First-principles data

| compound | symmetry | method | remark | magnetization M [μ_B/atom] |
|---|---|---|---|---|
| Ba2Ni2CuN2 | Cmce | r2SCAN meta-GGA | - | 0.00 |
| Nd(IO3)3 | P2_1/c | r2SCAN meta-GGA | 4f moments left out | 0.00 |
| Cu(NH3)2Br | C2/c | r2SCAN+rVV10 | - | 0.00 |
| Ni3Ga2GeSi3 | P3m1 | r2SCAN meta-GGA | - | 0.00 |
| double perovskite Ba2ScNbO6 | - | HSE06 hybrid DFT | - | 0.00 |
| Zn20Al19Sb3As20S18 | Cm | r2SCANh | - | 0.00 |
| KNi4Ge3 | P4/mmm | r2SCAN meta-GGA | - | 0.00 |
| CaTi2O5 | P2_1 | HSE06 hybrid DFT | - | 0.00 |
| Pr3NiCl3 | I4132 | r2SCAN+rVV10 | 4f moments left out | 0.00 |
| YCu2ScS4 | P2_1/m | r2SCAN meta-GGA | - | 0.00 |
| Dy3ThV4O12 | P2_1/m | r2SCAN meta-GGA | 4f moments left out; the magnetic order is undecided | 0.21 |
| MgZr4O9 | I-4 | r2SCAN meta-GGA | - | 0.00 |
| LaPd4Al | P4/mmm | r2SCAN meta-GGA | - | 0.00 |
| GdAg9Au17 | Imm2 | r2SCAN meta-GGA | the magnetic order is undecided | 0.00 |
| HoPd2Ge | Pnma | r2SCAN meta-GGA | 4f moments left out | 0.00 |
| In4As3S | I-42m | r2SCAN+rVV10 | - | 0.00 |
| SrAg24Ni7F48 | P-1 | r2SCAN+U | - | 0.07 |
| LaAg16Ga8Al7Se32 | P-4 | HSEsol | - | 0.00 |
| Al7O9N | C2/m | r2SCAN meta-GGA | - | 0.00 |
| HgMoO4 | P-1 | r2SCAN+U | - | 0.00 |
| CuGaI4 | I-4 | r2SCAN meta-GGA | - | 0.00 |
| YMg2 | Fd-3m | r2SCAN meta-GGA | - | 0.00 |
| BaThSbS | P4/nmm | DFT-LDA | - | 0.00 |
| CdS2O6F2 | P-3 | r2SCAN+D4 | - | 0.00 |